Computed values

formula  space group  case  method  remark  engineering shear strain γm corresponding to the stress maximum [%]
WC  P-6m2  WC-type crystal, [2-1-10] shear loading on (0001), cell otherwise free to relax  DFT-PBEsol  not checked against measurements; in r2SCAN an instability sets in before the peak  23